Q: What does LAK with a full core hole on r²SCAN geometries give for an O atom (neighbours Ga at 1.88 Å (which has 4 O), Ga at 1.95 Å (4 O), Zn at 2.06 Å (4 O), Zn at 2.23 Å (5 O)) in a-InGaZnO4 at a low density of 5.53 g/cm³ (defect-free quenched configuration #2, spectral broadening 1 eV, measured ZnO peak used as the energy calibration standard) (remark: not checked against measurements; a learned potential made the glass)?
A: The peak cross-section of the O K-edge absorption (1st of 2 peaks) is 1.63 Mb and the peak cross-section of the O K-edge absorption (2nd of 2 peaks) is 0.75 Mb.